| formula | space group | case | theory | remark | mean absolute value of the on-site magnetic moments m<sub>i</sub> [Bohr magnetons] | highest absolute value of the atom-resolved magnetic moments m<sub>i</sub> [Bohr magnetons] |
|---|---|---|---|---|---|---|
| CoSi (cobalt monosilicide) | P2<sub>1</sub>3, no. 198 | randomly located carbon interstitial defects (C_i), 3.1 defects per 100 lattice sites, initialized ferromagnetically | LDA on PBEsol geometries | the interstitials may not be on their most stable site | 0.00 | 0.00 |